First-principles data

When Li2NaH3I2ClBr3 in P1, No. 1 is calculated with DFT-PBEsol (remark: doubtful: the cell and its end members may not have kept one structure), the energy of mixing ΔE_mix (reference states: Li3H3I2ClBr3 and Na3H3I2ClBr3, both in space group Cm) is 1.408 meV per atom.